the lithium thallium zinc selenide LiTlZnSe2 (C2/m) was studied in GGA-PBEsol, where its m_e* equals 0.26 mₑ.

The (100) surface of matlockite-type BaFCl (P4/nmm) (6.5 Å film) was studied in GGA-PBEsol, where its calculated minimum vertical band gap equals 4.693 eV.

As replacing Co (next to 3 B) in τ-B6Co23 (site fraction 1/23) was studied in r²SCAN+rVV10, where its density of states within about 0.4 eV of the Fermi energy equals 0.839 states/eV per atom, its electron spin polarization in an energy window around E_F equals -62.90 %, its total magnetization of the cell equals 33.78 Bohr magnetons and its maximum site-projected spin moment equals 2.300 Bohr magnetons.

Within r²SCAN, the strontium rhenium oxide SrReO3 (C2/m) is found to have a formation enthalpy of -2.38 eV atom⁻¹.

The (110) surface of MgSc2Co (P4/mmm) (8.8 Å film) was studied in HSE, where its magnetic moment per atom equals 0.00 μB per atom.

Within r²SCAN, a neutral vacant Ge site in CuGeHfSi (P4/nmm) (32-atom host supercell, chemical potentials taken from the elemental phases) is found to have an E_form of 1.42 eV.

A (110)-oriented surface of intermetallic Ca2AgIn (Fm-3m) (10.5 Å thick) was studied in v2-sregTM, where its work function Φ equals 3.23 eV.

Within MACE-MPA-0 (machine-learned potential), the zirconium lead oxide ZrPbO4 (I4_1md) is found to have a formation enthalpy of -2.19 eV atom⁻¹.

A neutral Zr vacancy in ZrZn3 (P63/mmc) (24-atom cell) was studied in mBEEF, where its density of states within about 0.4 eV of the Fermi energy equals 0.417 states/eV per atom.

A (010)-oriented surface of zinc vanadium oxide ZnVO3 (Cmcm) (15.2 Å thick) was studied in r²SCAN+rVV10, where its maximum site-projected spin moment equals 0.787 Bohr magnetons.

Within SOGGA, a (100)-oriented slab of rhodium monoarsenide (RhAs) (ca. 11 Å thick, outermost arsenic exchanged for phosphorus) is found to have a work function Φ of 5.15 eV.

Within HSE, a (010)-oriented surface of strontium tellurate (SrTeO4) (P2/c) (18.1 Å thick) is found to have a calculated minimum vertical band gap of 3.853 eV.

Within vdW-DF-C09, intermetallic Ir4CuAl5 (P4/mmm) (remark: doubtful: it includes the strain energy of another functional's geometry) is found to have a formation enthalpy of -0.77 eV atom⁻¹.

Within optB88-vdW, a neutral Ir vacancy in Ir2AuTe4 (Fd-3m) (56-atom cell, from the pure elements) (remark: doubtful: it includes the strain energy of another functional's geometry) is found to have an E_form of 0.92 eV.

Within r²SCAN, Ga substituting for Zn (next to 1 S and 3 Se) in MgZnSSe (Pm) (12.5% Ga) is found to have a total magnetization of the cell of 0.921 Bohr magnetons and a maximum site-projected spin moment of 0.259 Bohr magnetons.

A (11-20)-oriented surface of calcium silver sulfide CaAg2S2 (P-3m1) (10.3 Å thick) was studied in GGA-PBEsol, where its calculated bandgap equals 0.94 eV.

Within r²SCAN, a (100)-oriented surface of niobium titanium molybdenum carbide Nb2TiMoC4 (I-4m2) (11.0 Å thick) is found to have a specific surface energy of 1.47 J/m².

A neutral vacant Si site (next to 2 Ir and 7 Ti) in titanium iridium silicide Ti3Ir2Si3 (Cmcm) (48-atom host supercell, chemical potentials taken from the elemental phases) was studied in GGA-PBEsol, where its E_form equals 4.07 eV.

Bi replacing Sn in suredaite (PbS3Sn) (site fraction 1/8) was studied in rVV10, where its energy of substitution equals 1.04 eV.

Within GGA-PBEsol, intermetallic La2Zn3Ga4Sn (C222) is found to have a density of states within about 0.4 eV of the Fermi energy of 0.309 states/eV per atom.

A (10-10)-oriented slab of cesium lanthanum silver iodide Cs2LaAgI6 (ca. 7 Å thick, outermost iodine exchanged for chlorine) was studied in HSE, where its calculated bandgap equals 3.82 eV.

Within PET-OMAD-S (machine-learned potential), Nb replacing Hf in hafnium zirconium antimonide Hf2Zr3Sb3 (P6_3/mcm) (site fraction 1/8) is found to have an energy of substitution of 0.39 eV.

Cd5SSe4 (I-4m2) was studied in HSE, where its calculated bandgap equals 1.55 eV.

Within BEEF-vdW, a neutral Ru vacancy (site 2 of 7) in Ti3Ta2Nb2Ru7 (Pm) (28-atom cell, from the pure elements) (remark: doubtful: it includes the strain energy of another functional's geometry) is found to have an E_form of 1.98 eV.